| formula | method | remark | result |
|---|---|---|---|
| film of P6̄m2 NbN(101̄2) on I4̄2m Cu₂ZnSiTe₄(001) | r2SCAN+rVV10 | this method failed a lab check: work of separation | W_sep 2.48 J m-2 |
| P212121 BaGeO3(001) on P42/mnm MgF2(110), fit 2 | r2SCAN+rVV10 | - | W_sep 0.654 J m-2; minimum atom–atom distance between film and substrate 2.00 Å; interfacial dipole shift -1.68 eV |
| film of P6₃/mmc MoSe₂(0001) on Fm3̄m Rb₂O(111) | r2SCAN+rVV10 | - | W_sep 0.375 J m-2; minimum atom–atom distance between film and substrate 3.41 Å; interfacial dipole shift 2.72 eV |
| film of P4/nmm BiOF(001) on F4̄3m ZnS(110), coincidence cell 2 | r2SCAN+rVV10 | - | W_sep 0.499 J m-2; minimum atom–atom distance between film and substrate 2.12 Å; interfacial dipole shift -1.34 eV |